Calculated properties

## alpha-Al$_{2}$O$_{3}$ (R-3c), Ga$_{Al}$-Ga$_{Al}$ pair, charge +1, spin 1/2, about C1 symmetry, nucleus: Al with 6 O at 1.85 to 1.97 Å, 3.31 Å from the atom with the most spin
HSE06 hybrid DFT results
net unpaired spin inside the atomic Voronoi polyhedron: -0.001 electrons
PAW-sphere s spin population of the atom: -0.001 electrons
p contribution to the site's PAW-sphere spin magnetisation: -0.001 electrons

## reaction Ir(CH2CHCHCH2)(Cp)* → Ir(cyclo[CCHCHCHCH])(CH2CHCHCH2)* + H* on Ir(111) precovered with 5.6 CO per nm², cell cross-section 1.61 nm^2
harmonic transition-state theory on r2SCAN+rVV10//rev-vdW-DF2 results
remark: the same calculation in rev-vdW-DF2 missed its lab check on clean surfaces' barriers; the barrier may be too low, as DFT didn't follow the whole path; may be too fast, as any rise to the separated fragments isn't counted
lg(k$_{fwd}$/s⁻¹) at 200 °C: 11.3
lg(k$_{fwd}$/s⁻¹) at 300 °C: 11.6
lg(k$_{fwd}$/s⁻¹) at 400 °C: 11.8

## amorphous In-Zn oxide (In:Zn = 1:2), O atom (bonded to 1 In and 2 Zn; 3.94 Å from the defect) at an O vacancy (charge 0; the missing O was bonded to 2 In and 2 Zn; nearest metals Zn at 1.7 Å, In at 2.1 Å, In at 2.1 Å, Zn at 2.7 Å and Zn at 3.3 Å)
r2SCAN meta-GGA results
remark: not checked against measurements; a learned potential made the glass; it may ionize in a larger cell; with the core hole its sign may differ
initial-state chemical shift of the O 1s binding energy from its mean in the defect-free film: -0.32 eV
initial-state O 1s core-level shift (CLS) from the same atom's binding energy in the pristine structure: -0.01 eV

## reaction AlH3(N(CH3)3)* → AlH3* + N(CH3)3* on Al-terminated θ-CuAl2(001) precovered with 1.1 iPr-amd per nm², 1.83 nm² cell, iPr-amd: N,N'-diisopropylacetamidinate
r2SCAN+rVV10//rev-vdW-DF2 results
remark: the same calculation in rev-vdW-DF2 missed its lab check on clean surfaces' barriers
activation energy (E$_{a}$) relative to the adsorbed reactant state: 0.79 eV
transition-state level on the energy profile, with the gas-phase reactant as zero: -0.85 eV

## cubic Y$_{2}$O$_{3}$ (Ia-3), F$_{O}$-Zr$_{Y}$ pair, charge +1, spin 1/2, on the Y site with 6 O at a mean 2.28 Å, about C1 symmetry, nucleus: O with 1 Zr at 2.25 Å and 3 Y at 2.29 to 2.34 Å, 2.25 Å from the atom with the most spin
DD-PBE0 on HSE06 geometries results
¹⁷O isotropic hyperfine coupling constant: -8.76 MHz
A$_{dip}$(¹⁷O) (A∥ = A$_{iso}$ + 2A_dip): -1.85 MHz
net unpaired spin inside the atomic Voronoi polyhedron: 0.016 electrons

## gas-phase reaction Cu(acac)2 + SiHCl$_{3}$ → Cu(SiCl$_{3}$)(acac) + Hacac, Hacac: acetylacetone (enol), acac: acetylacetonate
transition-state theory with Eckart tunneling on PW6B95-D3(BJ)//ωB97X-D3(BJ) results
remark: not checked against measurements
log₁₀ of the second-order rate constant (cm³ molecule⁻¹ s⁻¹) in the infinite-pressure limit at 100 °C: -32.0
log₁₀ of the second-order rate constant (cm³ molecule⁻¹ s⁻¹) in the infinite-pressure limit at 200 °C: -28.5
log₁₀ of the second-order rate constant (cm³ molecule⁻¹ s⁻¹) in the infinite-pressure limit at 300 °C: -26.1
log₁₀ of the second-order rate constant (cm³ molecule⁻¹ s⁻¹) in the infinite-pressure limit at 400 °C: -24.4

## zinc-blende InP (F-43m), N on P's site next to O on P's site, charge +1, Cs symmetry, local vibrational mode: the 2nd highest of 6
r2SCAN meta-GGA results
remark: the structure may be metastable in r2SCAN
harmonic vibrational wavenumber: 425 cm-1
harmonic mode frequency ω (64-site supercell, Brillouin zone sampled at one point): 427 cm-1
harmonic vibrational frequency with the defect's ¹⁴N replaced by ¹⁵N: 412 cm-1

## amorphous InGaZnO$_{4}$ with a low mass density of 5.24 g cm⁻³, In atom (neighbours O at 2.06, 2.10, 2.15 and 2.16 Å; nearest metal Zn at 2.91 Å; 1.86 Å from the defect) at an O vacancy with one H 3.8 Å away (charge 0; as H on metal; the missing O was bonded to 1 In and 2 Zn; the metals nearest to the vacant site are Zn at 1.8 Å, In at 1.9 Å, Zn at 2.1 Å, Zn at 2.5 Å and Zn at 3.2 Å)
r2SCAN meta-GGA results
remark: not checked against measurements; a learned potential made the glass; this method's Ga and In couplings were 30 to 70% too small in two measured radicals; the isotropic part lacks core polarization; this form is never the stable one in HSE06
isotropic part of the ¹¹⁵In hyperfine tensor: 944 MHz
weakest principal hyperfine coupling to the indium-115 nucleus: 892 MHz
A$_{mid}$(¹¹⁵In) (hyperfine principal value of intermediate magnitude): 904 MHz
principal value of A(¹¹⁵In) with the largest magnitude: 1036 MHz

## wurtzite GaN (P63mc), Fe on Ga's site next to interstitial Be, charge +2, Cs symmetry, local vibrational mode: the 2nd highest of 5
HSE06 at r2SCAN's lattice results
harmonic vibrational wavenumber: 835 cm-1

## amorphous In-Ga-Zn-O (In:Ga:Zn = 1:4:1), O atom (of a hydroxyl; neighbours Ga at 1.91 Å (which has 4 O), Zn at 2.19 Å (4 O), In at 2.37 Å (6 O); H at 0.989 Å; 0.99 Å from the defect) at interstitial H (charge +1; as a hydroxyl; nearest metals Ga at 2.3 Å, Zn at 2.3 Å, Ga at 2.4 Å, Ga at 2.5 Å and In at 2.8 Å)
HSE06 on r2SCAN geometries results
remark: such values missed their lab check; a learned potential made the glass
¹⁷O quadrupole coupling constant (C_Q): -4.71 MHz
quadrupole asymmetry parameter η: 0.56

## manganese substituting for ruthenium at the Σ9 (221)[1-10] symmetric tilt grain boundary in CsCl-type RuAl, 1 solute atom per 0.80 nm²
DFT (PBEsol) results
remark: not checked against measurements; the fracture surfaces are metastable
Rice-Wang change in cleavage work per impurity atom (negative when embrittling), impurity at its minimum-energy site on either cleaved surface: -0.93 eV

## Si(111), with one H on each top Si atom, then modified (added HF: 5.2 per nm²), recoil ejection of H from the surface, kick along the outward normal to the H atom, which has 1 H-Si bond to the surface and lies 1.44 Å below the highest atom, 1.15 nm² cell at 0 K, one trajectory after a recoil of 4.168 eV
r2SCAN molecular dynamics results
pull-back force on H at 1.95 fs: 2.03 eV/Å
pull-back force on H at 4.16 fs: 2.73 eV/Å
pull-back force on H at 6.98 fs: 2.50 eV/Å
pull-back force on H at 11.44 fs: 0.92 eV/Å
pull-back force on H at 20.12 fs: 0.30 eV/Å
pull-back force on H at 43.15 fs: -0.01 eV/Å

## m-HfO$_{2}$, S$_{O}$-Ta$_{Hf}$ pair, charge -1, spin 1, on the O site with 3 Hf at a mean 2.08 Å, about C1 symmetry, nucleus: Hf with 7 O at 2.06 to 2.25 Å, 3.32 Å from the atom with the most spin
HSE06 hybrid DFT results
remark: hardly checked against measurements for such a metal; the isotropic part lacks core polarization
A$_{iso}$(¹⁷⁷Hf): 5.45 MHz
¹⁷⁷Hf anisotropic hyperfine parameter b (A∥ = a + 2b): -0.12 MHz

## surface reaction ZrCl$_{4}$* + AlI$_{3}$* → AlClI$_{3}$* + ZrCl$_{3}$* on an Al-terminated (110) slab of D0_23 ZrAl$_{3}$
harmonic transition-state theory on rev-vdW-DF2 results
remark: this method missed its lab check on barriers; a lower path, on which other bonds change too, may exist; a much lower path may exist; further bonds break past the saddle
log10(k$_{f}$/s⁻¹) at 200 °C, per site at unit coverages: -10.4
log10(k$_{f}$/s⁻¹) at 300 °C, per site at unit coverages: -6.2
log10(k$_{f}$/s⁻¹) at 400 °C, per site at unit coverages: -3.3
log10(k$_{rev}$/s⁻¹) at 300 °C, per site at unit coverages: 6.9

## Al1 N1, As$_{Al}$ center, total spin moment of 0 μB in the 0 charge state and 1 μB in the -1 charge state
HISS results
remark: one charge is never the lowest (negative U)
generalized coordinate change ΔQ, charge states 0/-1: 3.54 amu^½ Å
maximum displacement of any atom between the q = 0 and q = -1 geometries: 0.37 Å

## transition state 2 for oxidative attack of aqueous H$_{2}$O$_{2}$ on the Si-Ge bond of the SiGe model cluster SiF$_{3}$-Ge(GeH$_{3}$)$_{3}$, 3 further explicit waters, etchant at 1 mol/L, multistep oxidation; at this point: Ge-O forms, Si-Ge breaks, O-O breaks and H transfer
ωB97M-V/SMD//B3LYP-D4 results
Wiberg bond index (WBI) for the Si-Ge bond to the departing group: 0.64
intrinsic atomic orbital (IAO) charge on the Si center: 1.78 e
IAO atomic charge on the departing Ge atom: -0.16 e

## amorphous SiO$_{2}$ slab bearing 4.1 OH per square nanometer of surface, band of the Si-O stretch of O bonded to Hf and Si (mixed with the Si-O stretch of OH bonded to Si; antisymmetric Hf-O stretch of O bonded to Hf and Si; the lower in wavenumber of 2 such; one mode per cell) at the reacting site after the step O-H* + O-HfCl3* → (O)2HfCl2* + HCl (earlier: HfCl4 binds at O-H and loses Cl as HCl), supercell cross-section 1.5 nm²
r2SCAN+rVV10 results
remark: not checked against measurements; one small patch, and a learned potential made the glass; the product may have lower forms
infrared intensity per cell for polarization perpendicular to the surface: 2.0 km/mol

## amorphous In-Ga-Zn-O (In:Ga:Zn = 5:1:6), O atom (bonded to 2 In and 3 Zn; 2.76 Å from the defect) at an O vacancy holding one H (charge -1; as H on metal; the missing O was bonded to 1 In and 2 Zn; nearest metals Zn at 1.9 Å, Zn at 2.0 Å, In at 2.4 Å, In at 2.7 Å and Zn at 2.8 Å)
LAK on r2SCAN geometries results
remark: such values missed their lab check; a learned potential made the glass; metals trap two of the electrons, and in HSE06 such forms are almost never as stable as charge +1
¹⁷O quadrupole coupling constant (C_Q): 2.68 MHz

## amorphous In-Ga-Zn oxide (In:Ga:Zn = 3:1:1), O atom (bonded to 3 In and 1 Zn; 3.01 Å from the defect) at an O vacancy holding one H (charge +1; as H on metal; the missing O was bonded to 3 In and 1 Zn; nearest metals In at 2.1 Å, In at 2.2 Å, Zn at 2.6 Å, In at 2.7 Å and Zn at 2.9 Å)
r2SCAN meta-GGA results
remark: such values missed their lab check; a learned potential made the glass
¹⁷O quadrupole coupling constant (C_Q): 2.86 MHz
quadrupole asymmetry parameter η: 0.29

## glassy Y$_{2}$Si$_{2}$O$_{7}$, reaction Si-O + NH3 → Si-NH2 + H-O of one molecule with one Si-O bond, in the final state of the reaction at Si in 4-fold O coordination, cleaving a typical 1.67 Å bond to O that linked 2 Si at an angle of 123°
r2SCAN+rVV10 results
remark: a learned potential made the glass; other bonds change too
d(Si–O) between the attacked and leaving atoms: 3.26 Å
Si–N distance (attacked atom to the molecule's N): 1.79 Å
distance of the transferred hydrogen atom from the molecule's nitrogen atom: 3.33 Å
distance between the leaving O and the transferred H: 0.98 Å

## gas-phase abstraction reaction of WOF$_{4}$ with GeH$_{3}$ to give WOF$_{3}$ and GeH$_{3}$F
r2SCAN-D4//ωB97X-D3(BJ) results
remark: the same calculation in ωB97M-V missed its lab check on transition metals' reaction enthalpies; strong spin-orbit coupling is left out
ΔH of reaction at 298 K: 34.7 kJ mol⁻¹

## BaTiO$_{3}$-based perovskite alloy with 4 Na on the Ba sublattice and 4 Nb on the Ti sublattice per 8 formula units, single SQS cell, no applied stress, space group Cc, pseudocubic a ≤ b ≤ c, one domain, 0 K, clamped lattice
r2SCAN+rVV10 with PBEsol's Born charges and ε∞ results
remark: this method missed its lab check; the cell is polar, so this may be a frozen ferroelectric's response
large-signal permittivity along a over ±1 MV/cm: 116
dielectric polarisation induced along a by a 1 MV cm⁻¹ field in the lower-permittivity sense: 7.68 μC/cm²
energy-storage density W at E = 1 MV/cm (E ∥ a, stiffer sense): 3.56 J/cm³

## amorphous In-Ga-Zn-O (In:Ga:Zn = 1:3:2), O atom (bonded to 1 In, 1 Ga and 2 Zn; 3.88 Å from the defect) at interstitial H (charge -1; as a hydroxyl; nearest metals Zn at 2.3 Å, Zn at 2.4 Å, Ga at 2.6 Å, In at 2.6 Å and In at 3.0 Å)
r2SCAN meta-GGA results
remark: such values missed their lab check; a learned potential made the glass; metals trap two of the electrons, and in HSE06 such forms are almost never as stable as charge +1
¹⁷O quadrupole coupling constant (C_Q): 2.29 MHz
quadrupole asymmetry parameter η: 0.62

## Al2 Sc1 (Fd-3m)
RPBE on rescaled r2SCAN geometries results
remark: not checked against measurements
bulk ballistic conductance per unit area along [1-10] at 300 K: 0.533 ×10¹⁵ S/m²

## initially bare cubic TaN(100), then modified (added O: 5.2 per nm²), recoil ejection of N from the surface, kick along the outward normal to the N atom, which has 3 N-Ta bonds to the surface and lies 0.81 Å below the highest atom, 0.77 nm² cell at 0 K, one trajectory after a recoil of 10.39 eV
r2SCAN molecular dynamics results
potential energy change at 57.82 fs: 8.30 eV
potential energy change at 73.14 fs: 8.42 eV

## the gas-phase ion-pair formation e⁻ + InMe2(dmp) → InMe2⁻ + dmp⁺ (rearranged) + e⁻, dmp: 3-dimethylaminopropyl
CCSD(T)//ωB97X-D3(BJ) results
remark: not checked against measurements
0 K thermochemical limit for the reaction: 6.97 eV

## Si(001)–HfSiO$_{4}$ interface, O atom (bonded to 2 Si at 1.65 Å with an angle of 143°; 1.7 Å from the defect's centre; at the interface) at a Si dangling bond (backed by two Si and one O) (charge 0; spin moment 1 μB; 0.6 Å into the Si from the interface) in a stack
PBEsol ΔSCF on HSE06 geometries results
remark: atoms' shifts narrowly missed their lab check; one small model of the interface
O 1s binding-energy shift excluding final-state screening, vs. the same atom with no defect: 0.08 eV
screening part of the defect-induced O 1s core-level shift (same atom, with vs. without the defect): -0.17 eV

## gas-phase dissociative electron attachment e⁻ + W(CO)4(NMe3) → W(CO)3(NMe3)⁻ + CO
r2SCAN-D4//ωB97X-D3(BJ) results
remark: not checked against measurements
0 K thermochemical limit for the reaction: 1.01 eV

## Al1 C1 V2 (P6$_{3}$/mmc), vacancy-assisted Ge migration, replacing aluminum, with an aluminum-site vacancy as its partner
RPBE on r2SCAN geometries results
remark: the same calculation in r2SCAN missed its lab check
E$_{a}$ for diffusion at constant c$_{v}$: 0.55 eV

## Ru substituting for Co at the coincidence interface of B20 CoSi(001) with Ti-terminated TiN(111), one solute atom per 1.15 nm², matched at 6:15 surface cells, rotated by 0°, TiN strained by 1.5% and -2.4%
DFT (PBEsol) results
remark: the same calculation in r2SCAN missed its lab check; an idealized interface, with no sites tried inside the TiN; the interface was relaxed in a higher electronic state; the conductor would break within itself first
Δ(2γ_int) per solute atom in the Rice-Wang model, solute on the CoSi fracture surface (negative = embrittling): 0.34 eV

## Hf1 O4 Si1 (I4$_{1}$/amd), F$_{O}$-N$_{O}$ pair, charge -1, spin 1/2, about Cs symmetry, nucleus: Si with 1 N at 1.63 Å, 2 O at 1.65 Å and 1 Si at 2.64 Å, with the most spin
DD-PBE0 on HSE06 geometries results
remark: this charge is never the stable one; the isotropic part lacks core polarization
²⁹Si a$_{iso}$: -527 MHz
²⁹Si dipolar hyperfine coupling T (A∥ = a$_{iso}$ + 2T): -47.0 MHz

## amorphous Ga-Zn-O with Ga:Zn = 1:1, Zn atom (bonded to 4 O at 1.88 to 2.11 Å), undefected host, quenched structure no. 5
LAK on r2SCAN geometries results
remark: such values missed their lab check; a learned potential made the glass
⁶⁷Zn quadrupolar coupling constant C_Q: 22.5 MHz